Simulation summary

Within r²SCAN, Nb2CrFe [Fm-3m] is found to have a maximum sphere-projected spin moment of 1.37 Bohr magnetons.

Y2RhAl8 [P4/mmm] was studied in r²SCAN, where its Vzz(Y) equals -0.42 ×10²¹ V/m², its Y quadrupolar asymmetry parameter ηQ equals 0.00, its Vzz(Rh) equals -0.51 ×10²¹ V/m² and its Rh quadrupolar asymmetry parameter ηQ equals 0.00.

Within r²SCAN, TiIrGa5 [P4/mmm] is found to have a number of electrons in occupied 3d states per Ti atom of 3.0, a band center ε_3d − EF of occupied Ti states of -2.15 eV, a number of electrons in occupied 5d states per Ir atom of 8.1, a band center ε_5d − EF of occupied Ir states of -3.64 eV, a number of electrons in occupied 4s states per Ga atom of 1.0 and a band center ε_4s − EF of occupied Ga states of -7.28 eV.

Within r²SCAN, MnAu3 [P63/mmc] is found to have a computed Eg (with SOC) of 0.00 eV.